We ran r²SCAN+rVV10 on monoclinic Na₃PaPu₂Te₆ (C2/m) and found that its protactinium 6d density of states at the Fermi energy per eV per protactinium atom is 0.069, its protactinium 5f density of states at the Fermi energy per eV per protactinium atom is 0.37, its plutonium 6d density of states at the Fermi energy per eV per plutonium atom is 0.068, its plutonium 5f density of states at the Fermi energy per eV per plutonium atom is 4.08, its tellurium 5s density of states at the Fermi energy per eV per tellurium atom is 0.002 and its tellurium 5p density of states at the Fermi energy per eV per tellurium atom is 0.022.